Calculated properties

At the DFT (PBEsol) level, a single Ti adatom at a square-microfacet (A-type) step on the Mg(0001) surface (remark: the same calculation in r2SCAN+rVV10 missed its lab check on barriers; the adatom is metastable, as it's lower once it enters or rearranges the surface) shows a hopping activation energy on the upper side of the step, on the terrace of 0.030 eV, a diffusion barrier for hopping along the lower step edge of 0.310 eV, a step-descent barrier by hopping, from the upper step edge of 0.605 eV, an E_ES (hopping), descent saddle relative to terrace saddle of 0.575 eV, a step-descent barrier by exchange, from the upper step edge of 0.058 eV and an Ehrlich–Schwoebel barrier for exchange (step-descent saddle energy minus terrace saddle energy) of 0.028 eV.